When AgAlCu2 in No. 119 is calculated with EAM (force field), the bulk modulus is 119 GPa.

We ran DFT-PBEsol on CrHf2N in No. 194 (remark: not the ground state) and found that its lowest optical phonon at the zone centre (negative if imaginary) is 42.36 cm⁻¹.